{"formula": "FeCoB2", "sg": "P21/m", "case": "+3% uniaxial strain along [100], other dimensions held", "xc": "LDA", "total magnetic moment per atom [μB/atom]": 0.27}